DFT results

Formula & Symmetry & Theory & Remark & Result \\
\hline
RbLiHgF6 & P312 & HSE03 & without LO-TO splitting & top zone-centre optical mode 465 cm⁻¹ \\
trigonal In$_{5}$GaP$_{6}$ & P3m1 & GFN1-xTB (tight binding) & - & lowest zone-centre optic mode frequency (negative when imaginary) 31.33 cm⁻¹ \\
tetragonal LaTi$_{2}$AlC & P4/mmm & DFT-PBEsol & without LO-TO splitting & top zone-centre optical mode 554 cm⁻¹ \\
Nb2WMo & C2/m & DFT-PBEsol & without LO-TO splitting & top zone-centre optical mode 266 cm⁻¹ \\